Computed values

hydrogen interstitial in a-SnO₂, S3 (156-atom structural model); HSE06 + transition-state theory with r2SCAN prefactors (remark: a learned potential made the glass; the activation energy is too high, to judge by measurements on In-Ga-Zn oxides); Ea from an Arrhenius fit of the defect diffusivity over 100–400 °C, charge state +1: 1.10 eV; Arrhenius pre-exponential of the diffusivity as log10(D0 in cm²/s), q = +1, T = 100–400 °C: -2.5
H interstitial in 1:1:1 (In:Ga:Mg) amorphous In-Ga-Mg oxide, S2 (154-atom structural model); DD-PBE0 + transition-state theory with r2SCAN prefactors (remark: a learned potential made the glass; the activation energy is too high, to judge by measurements on In-Ga-Zn oxides); Ea from an Arrhenius fit of the defect diffusivity over 100–400 °C, charge state +1: 0.94 eV; Arrhenius pre-exponential of the diffusivity as log10(D0 in cm²/s), q = +1, T = 100–400 °C: -2.5